Task: estimate the harmonic transition-state theory on r2SCAN+rVV10//rev-vdW-DF2 result for the surface step HCOOH* → HCO* + OH* on Mo (110) precovered by 2.3 (EtCp) per nm² (1.75 nm² cell) (remark: the same calculation in rev-vdW-DF2 missed its lab check on clean surfaces' barriers; any barrier to entering the layer is left out).
Answer: decadic logarithm of the reactive sticking coefficient at 300 °C in the absence of blocking by the layer 0.0

Task: estimate the harmonic transition-state theory on r2SCAN+rVV10//rev-vdW-DF2 result for the reaction CH3CH2OH* → CH3CHOH* + H* on Ru(0001) precovered with 0.6 cymene per nm² (1.59 nm² cell, cymene: p-cymene) (remark: the same calculation in rev-vdW-DF2 missed its lab check on clean surfaces' barriers; any barrier to entering the layer is left out).
Answer: decadic logarithm of the reactive sticking coefficient at 300 °C in the absence of blocking by the layer -1.0

Q: What does harmonic transition-state theory on rev-vdW-DF2 give for the surface reaction O3_ads → O2_ads + O_ads on Ir(111) with 9.7 × 10¹⁴ cm⁻² of preadsorbed O (1.03 nm² cell) (remark: this method missed its lab check on clean surfaces' barriers; the layer rearranges into a higher form than its reference, and a lower one may exist; the search may have missed a lower arrangement of the layer; the barrier may be too low, as DFT didn't follow the whole path; any barrier to entering the layer is left out)?
A: The decadic logarithm of the reactive sticking coefficient at 300 °C in the absence of blocking by the layer is 0.0.